Computed values

Crystal & Space group & System & Method & Average volume per atom [A^3/atom] \\
\hline
Sr3O2S & P-3m1, No. 164 & - & GGA-PBEsol & 19.8 \\
magnesium zinc oxide (Mg3ZnO4) & Cmmm, No. 65 & - & SevenNet-l3i5 (machine-learned potential) & 9.8 \\
manganese iron tin germanide (MnFe5Sn2Ge2) & Cm, No. 8 & +1% uniaxial strain along [100] & GGA-PBE & 15.0 \\
strontium titanium niobium oxide (Sr2TiNbO6) & P4/mmm, No. 123 & - & SevenNet-0 (machine-learned potential) & 13.0 \\